HSE06 on r2SCAN geometries predicts that an O atom (bonded to 2 In and 1 Zn; 3.38 Å from the defect) at an O vacancy holding one H (charge +1; as H on metal; the missing O was bonded to 2 Ga and 1 Zn; nearest metals Ga at 1.8 Å, Ga at 1.9 Å, Zn at 2.6 Å, Zn at 3.0 Å and Zn at 3.2 Å) in amorphous InGaZnO4 of low density (5.24 g/cm³) (remark: such values missed their lab check; a learned potential made the glass) has a ¹⁷O quadrupolar coupling constant C_Q of -3.19 MHz.